DFT results

Y3Mg3AuAl2 (P-62m) was studied in r2SCAN, where its principal EFG component V_zz at the Al site equals -1.27 ×10²¹ V/m², its EFG asymmetry (Al) equals 0.00, its magnitude of the Al quadrupole coupling constant equals 4.51 MHz and its highest pure quadrupole resonance frequency of aluminum equals 1.35 MHz.
Within r2SCAN, the Ca-Y-Pd-Ga compound CaYPd4Ga2 (P-6m2) is found to have a principal EFG component V_zz at the Ca site of -2.49 ×10²¹ V/m², an EFG asymmetry (Ca) of 0.00, a magnitude of the Ca quadrupole coupling constant of 2.46 MHz, a highest pure quadrupole resonance frequency of calcium of 0.527 MHz, a principal EFG component V_zz at the Y site of -5.21 ×10²¹ V/m² and an EFG asymmetry (Y) of 0.00.
AgCuIrMg3Y3 (P-6) was studied in r2SCAN, where its principal EFG component V_zz at the Y site equals 4.57 ×10²¹ V/m², its EFG asymmetry (Y) equals 0.57, its principal EFG component V_zz at the Mg site equals -0.66 ×10²¹ V/m², its EFG asymmetry (Mg) equals 0.36, its magnitude of the Mg quadrupole coupling constant equals 3.16 MHz and its highest pure quadrupole resonance frequency of magnesium equals 0.925 MHz.
Within r2SCAN, the La-Mg-Sn compound La2Mg3Sn4 (Cmce) is found to have a principal EFG component V_zz at the La site of -1.96 ×10²¹ V/m², an EFG asymmetry (La) of 0.97, a magnitude of the La quadrupole coupling constant of 9.77 MHz and a highest pure quadrupole resonance frequency of lanthanum of 1.88 MHz.
the Sc-Rh-Pt-Ag compound Sc4RhPt2Ag (R-3m) was studied in r2SCAN, where its principal EFG component V_zz at the Rh site equals 1.43 ×10²¹ V/m², its EFG asymmetry (Rh) equals 0.00, its principal EFG component V_zz at the Ag site equals -0.69 ×10²¹ V/m² and its EFG asymmetry (Ag) equals 0.00.
Within r2SCAN, LaY2Cu4Ga2 (C2/m) is found to have a principal EFG component V_zz at the La site of -8.20 ×10²¹ V/m², an EFG asymmetry (La) of 0.28, a magnitude of the La quadrupole coupling constant of 40.8 MHz, a highest pure quadrupole resonance frequency of lanthanum of 8.68 MHz, a principal EFG component V_zz at the Y site of 2.28 ×10²¹ V/m² and an EFG asymmetry (Y) of 0.78.
Within r2SCAN+rVV10, CsRbGeTeS2 (C2/m) is found to have a principal EFG component V_zz at the Te site of 64.3 ×10²¹ V/m² and an EFG asymmetry (Te) of 0.06.
MgPtIn4 (Cmcm) was studied in r2SCAN, where its principal EFG component V_zz at the Mg site equals 2.14 ×10²¹ V/m², its EFG asymmetry (Mg) equals 0.11, its magnitude of the Mg quadrupole coupling constant equals 10.3 MHz and its highest pure quadrupole resonance frequency of magnesium equals 3.09 MHz.
Within r2SCAN+U, NiCr15O24 (nickel chromium oxide) (R3) is found to have a principal EFG component V_zz at the Ni site of -0.09 ×10²¹ V/m², an EFG asymmetry (Ni) of 0.00, a magnitude of the Ni quadrupole coupling constant of 0.351 MHz and a highest pure quadrupole resonance frequency of nickel of 0.175 MHz.
As3La8NSe4 (R-3m) was studied in r2SCAN+rVV10, where its principal EFG component V_zz at the As site equals -0.89 ×10²¹ V/m², its EFG asymmetry (As) equals 0.91, its magnitude of the As quadrupole coupling constant equals 6.67 MHz, its highest pure quadrupole resonance frequency of arsenic equals 3.77 MHz, its principal EFG component V_zz at the N site equals 0.26 ×10²¹ V/m² and its EFG asymmetry (N) equals 0.00.
Within r2SCAN, the Ni-Ir-Zn compound Ni6IrZn2 (C2/m) is found to have a principal EFG component V_zz at the Zn site of 3.72 ×10²¹ V/m², an EFG asymmetry (Zn) of 0.83, a magnitude of the Zn quadrupole coupling constant of 11.0 MHz and a highest pure quadrupole resonance frequency of zinc of 2.98 MHz.
Within r2SCAN, Bi2GeSc5 (Pnma) is found to have a principal EFG component V_zz at the Ge site of 4.24 ×10²¹ V/m², an EFG asymmetry (Ge) of 0.12, a magnitude of the Ge quadrupole coupling constant of 20.1 MHz, a highest pure quadrupole resonance frequency of germanium of 3.34 MHz, a principal EFG component V_zz at the Bi site of -11.0 ×10²¹ V/m² and an EFG asymmetry (Bi) of 0.91.